Q: What does r2SCAN give for Si5C3Ge2 (I-4m2) (under biaxial strain of -1.5% in the (001) plane)?
A: The density of states within about 0.2 eV of the Fermi level is 0.182 states/eV per atom, the energy relative to the unstrained cell is 4.719 meV/atom and the mean in-plane stress, positive in tension is -3.292 GPa.

Task: estimate the PBEsol result for L12 CuNi3 (pressure: 2 GPa) (remark: without LO-TO splitting).
Answer: highest zone-center phonon 300 cm⁻¹

Task: estimate the PET-OMAD-S (machine-learned potential) result for ordered CsSnCl1.5Br1.5 (Pmm2) (under biaxial strain of +2.4% in the (001) plane).
Answer: volume 37 Å³ per atom

Q: What does PBE+D3(BJ) give for TiSn2S3Se3 (P3m1) (uniaxial strain ∥ [1-100]: -2.4%, transverse dimensions constant)?
A: The uniaxial stress, positive in tension is -3.008 GPa.